Simulation summary

| compound | symmetry | case | method | remark | result |
|---|---|---|---|---|---|
| Ba4Li3AgCu4As8 | I-42m | - | r2SCAN+SOC | - | average DOS within approximately ±0.4 eV of the Fermi level 0.377 states/eV per atom |
| Co2FeAl | Fm-3m | Ir substituting for Co, 1 in 16 | DFT-r2SCAN | - | average DOS within approximately ±0.4 eV of the Fermi level 0.341 states/eV per atom; spin polarisation in the vicinity of the Fermi level 7.33 %; total spin moment ms of the cell 40.12 μ_B; max. atomic spin moment ms 2.990 μ_B |
| tetragonal YCaSe2 | P4/mmm, no. 123 | - | DFT-PBEsol | - | average DOS within approximately ±0.4 eV of the Fermi level 0.290 states/eV per atom |
| tetragonal AlTi5Sb2 | I4/mcm, no. 140 | - | BEEF-vdW | - | average DOS within approximately ±0.4 eV of the Fermi level 0.969 states/eV per atom |
| monoclinic WTaO4 | Cm, no. 8 | neutral vacancy on the W sublattice, 36-atom supercell | DFT-r2SCAN | - | average DOS within approximately ±0.4 eV of the Fermi level 0.251 states/eV per atom |
| orthorhombic V3C | Cmcm, no. 63 | - | r2SCAN+SOC | - | average DOS within approximately ±0.4 eV of the Fermi level 0.523 states/eV per atom |
| Hf3Zr3AuSb2 | P31m | - | DFT (LDA) | - | average DOS within approximately ±0.4 eV of the Fermi level 0.680 states/eV per atom |
| tetragonal GaCoFe2 | P4/mmm, no. 123 | Pd on the Co site, 1 of 8 replaced | DFT-PBEsol | - | average DOS within approximately ±0.4 eV of the Fermi level 0.790 states/eV per atom; spin polarisation in the vicinity of the Fermi level -57.69 %; total spin moment ms of the cell 47.45 μ_B; max. atomic spin moment ms 2.487 μ_B |
| tetragonal W2B | I4/mcm, no. 140 | Re on the W site, 1 of 16 replaced | DFT-r2SCAN | - | average DOS within approximately ±0.4 eV of the Fermi level 0.511 states/eV per atom |
| trigonal Ga2Au2Co | P3m1, no. 156 | - | DFT-PBEsol | - | average DOS within approximately ±0.4 eV of the Fermi level 0.683 states/eV per atom; spin polarisation in the vicinity of the Fermi level -34.15 %; max. atomic spin moment ms 0.791 μ_B |
| monoclinic CuNiRu2 | P2/m, no. 10 | neutral Ni-on-Cu antisite defect, 32-atom supercell | WC | - | average DOS within approximately ±0.4 eV of the Fermi level 1.299 states/eV per atom |
| La5Ir2Sb | Fmmm | neutral La vacancy (3-fold site), 32-atom cell | OFR2 | - | average DOS within approximately ±0.4 eV of the Fermi level 0.938 states/eV per atom |
| MnCu2Ga3 | P4/mmm | - | DFT-r2SCAN | - | average DOS within approximately ±0.4 eV of the Fermi level 0.304 states/eV per atom; spin polarisation in the vicinity of the Fermi level 6.90 %; max. atomic spin moment ms 3.403 μ_B |
| trigonal WTaS2Te2 | P3m1, no. 156 | As on the Te site (site 2 of 4), 1 of 12 replaced | rVV10 | doubtful: the average over energy may be far from the value at the Fermi level itself, and can even change the other way | average DOS within approximately ±0.4 eV of the Fermi level 0.539 states/eV per atom |
| monoclinic ordered HfS1.25Se0.5Te0.25 | Cm, no. 8 | neutral vacancy on the Hf sublattice (next to 3 S, 1 Se and 2 Te), 24-atom supercell | DFT (LDA) | doubtful: the average over energy may be far from the value at the Fermi level itself, and can even change the other way | average DOS within approximately ±0.4 eV of the Fermi level 0.072 states/eV per atom |
| tetragonal Pt8W | I4/mmm, no. 139 | - | DFT-PBEsol | - | average DOS within approximately ±0.4 eV of the Fermi level 0.831 states/eV per atom |
| orthorhombic RhTaP | Pnma, no. 62 | - | r2SCAN+SOC | - | average DOS within approximately ±0.4 eV of the Fermi level 0.543 states/eV per atom |
| FeNi4 | R-3m | Cu substituting for Ni (next to 3 Fe and 9 Ni), 1 in 28 | DFT-r2SCAN | - | average DOS within approximately ±0.4 eV of the Fermi level 0.991 states/eV per atom; spin polarisation in the vicinity of the Fermi level -71.60 %; total spin moment ms of the cell 39.12 μ_B; max. atomic spin moment ms 2.892 μ_B |
| orthorhombic ZnMg4Sr | Pmma, no. 51 | Ag on the Mg site (next to 6 Mg, 4 Sr and 2 Zn), 1 of 16 replaced | DFT-r2SCAN | - | average DOS within approximately ±0.4 eV of the Fermi level 0.462 states/eV per atom |
| hexagonal ScSe | P6_3/mmc, no. 194 | neutral B interstitial, 36-atom supercell | DFT (LDA) | - | average DOS within approximately ±0.4 eV of the Fermi level 0.665 states/eV per atom |
| La4Zn3Si5 | P-6m2 | Cu substituting for Zn (site 1 of 2), 1 in 9 | r2SCAN+SOC | - | average DOS within approximately ±0.4 eV of the Fermi level 0.442 states/eV per atom |
| tetragonal ordered IrGa0.2Al0.8 | P4/mmm, no. 123 | neutral Ga-on-Ir antisite defect (site 1 of 3), 40-atom supercell | DFT-HSE06 | - | average DOS within approximately ±0.4 eV of the Fermi level 0.235 states/eV per atom |
| Sr2AgZn4Ga3 | C222 | Pb substituting for Ga (5-fold site), 1 in 9 | DFT-PBEsol | - | average DOS within approximately ±0.4 eV of the Fermi level 0.425 states/eV per atom |
| tetragonal MoTiN | P4/nmm, no. 129 | neutral vacancy on the N sublattice, 24-atom supercell | vdW-DF-C09 | - | average DOS within approximately ±0.4 eV of the Fermi level 0.537 states/eV per atom |